Q: What does r2SCAN meta-GGA give for RbAg2YCl6 [R-3] (remark: without LO-TO splitting)?
A: The highest phonon wavenumber at q = 0 (without LO–TO splitting) is 253 cm^-1.

Task: estimate the optB86b-vdW result for IrPdSi2 [Pmc2_1].
Answer: atomic volume 14.7 A^3/atom

Q: What does r2SCAN+D3(BJ) give for K5CuO4 [C2/m]?
A: The formation energy is -1.14 eV per atom.

Task: estimate the SevenNet-0 (machine-learned potential) result for HfMn2O6 [P-31m] (remark: not the ground state; without LO-TO splitting).
Answer: highest phonon wavenumber at q = 0 (without LO–TO splitting) 678 cm^-1

Q: What does r2SCAN meta-GGA give for CaTe [P63/mmc] (+1.5% uniaxial strain along [1-100], other dimensions held)?
A: The calculated direct gap Eg,dir is 2.389 eV.

Q: What does HLE16 give for MgBi2O6 [C2/m]?
A: The electron effective mass is 0.45 m_e.

Q: What does HSE06 hybrid DFT give for Ca2Rh3Li [R-3m]?
A: The elastic stiffness coefficient c13 is 39.57 GPa, the elastic stiffness coefficient c33 is 119.6 GPa, the elastic stiffness coefficient c44 is 22.27 GPa, the largest local spin magnetic moment μ_spin is 0.644 μB, the VRH Poisson's ratio is 0.316 and the longitudinal acoustic velocity (polycrystalline average) is 4.725 km s⁻¹.

Q: What does GW (G₀W₀@r2SCAN) give for BeCdO2 [I-42d]?
A: The calculated bandgap is 3.10 eV.

Q: What does r2SCAN meta-GGA give for Ruddlesden-Popper dibarium stannate [I4/mmm] (biaxially strained by -1.6% in the (001) plane)?
A: The lattice strain perpendicular to the (001) planes is 1.213 %.

Q: What does r2SCAN+D3(BJ) give for MgSb2F8 [C2/m]?
A: The atomic volume is 14.1 A^3/atom.

Q: What does r2SCAN+D3(BJ)-ATM give for ZnIn2GeO6 [P-3m1]?
A: The formation energy is -1.41 eV per atom.

Task: estimate the r2SCAN+SOC result for AuPdIn2 [Pm] (remark: doubtful: it includes the strain energy of another functional's geometry).
Answer: formation energy -0.37 eV per atom

Task: estimate the HSE06 hybrid DFT result for Cs4KClI4 [Immm].
Answer: calculated bandgap 4.85 eV

Q: What does r2SCAN meta-GGA give for full-Heusler Co2MnSb (remark: without LO-TO splitting)?
A: The highest phonon wavenumber at q = 0 (without LO–TO splitting) is 240 cm^-1.

Task: estimate the B3LYP result for Ga3PAs2 [Cmc2_1] (fixed Al3PAs2 cell).
Answer: calculated bandgap 2.03 eV

Q: What does r2SCAN+D3(BJ) give for SnMoS4 [R3m]?
A: The lowest optical phonon frequency at Γ (imaginary shown as negative) is 11.48 cm^-1.